First-principles data

4H-silicon carbide, Mg atom occupying a Si lattice site complexed with a Ti atom occupying a Si lattice site (Mg_Si–Ti_Si), on the quasi-cubic site of Si and the quasi-cubic site of Si, net spin 2 μB at charge 0 and 1 μB at charge -1
functional: HISS
remark: the spin is unsure; such values missed their lab check
emission width at 0 K (electron capture at charge 0): 0.44 eV